Computed values

[DFT-HSE06] Y4AuGaO (P2_1/m), neutral point defect V_Au, supercell of 28 atoms: N(E) within ~0.4 eV of EF = 0.352 states/eV per atom
[DFT-r2SCAN] zinc metasilicate (ZnSiO3) (R3m), (11-20) slab, 9.4 Å thin film: mean nearest-neighbor separation = 1.742 Å, height difference between the highest and lowest nuclei in the film = 8.983 Å, closest atom–atom distance = 1.596 Å